Computed values

At the DD-PBE0 on HSE06 geometries level, an aluminum–yttrium defect pair (Al_{La}–Y_{La}) in hexagonal lanthanum oxide [#164] (charge +1, spin 1/2, about C1 symmetry, nucleus: Y with 7 O at 2.25 to 2.61 Å, part of the defect, 2.47 Å from the atom with the most spin) (remark: a lower, rearranged state exists; the isotropic part lacks core polarization) shows an isotropic ⁸⁹Y hyperfine coupling a of 6.83 MHz and an axial ⁸⁹Y hyperfine coupling b (A∥ = a + 2b) of 0.18 MHz. According to HSE06 hybrid DFT, F on O's site next to Zr on Y's site in cubic Y2O3 [Ia-3] (charge -1, spin 1/2, on the Y site with 6 O at a mean 2.28 Å, about C1 symmetry, nucleus: Y with 5 O at 2.22 to 2.35 Å and 1 F at 2.31 Å, with the most spin) (remark: hardly checked against measurements for such a metal; the orbital term is left out, and may be large; the isotropic part lacks core polarization) has an isotropic ⁸⁹Y hyperfine coupling a of -53.0 MHz and an axial ⁸⁹Y hyperfine coupling b (A∥ = a + 2b) of -2.93 MHz.